Q: What does EAM (force field) give for trigonal WMo$_2$ in P$\bar{3}$m1?
A: The average volume per atom is 15.8 Å³/atom.

Q: What does revTPSS give for trigonal ordered CdSe$_{0.5}$Te$_{0.5}$ in P3m1?
A: The computed electronic band gap is 0.45 eV.

Task: estimate the HSE06@PBE result for cubic rubidium tungstate in Fd$\bar{3}$m.
Answer: computed min. direct gap 6.114 eV

Q: What does MACE-MPA-0 (machine-learned potential) give for tetragonal Ba$_2$IrO$_4$ in I4/mmm (+3% uniaxial strain along [100], other dimensions held) (remark: without LO-TO splitting)?
A: The top zone-centre optical mode is 487 1/cm.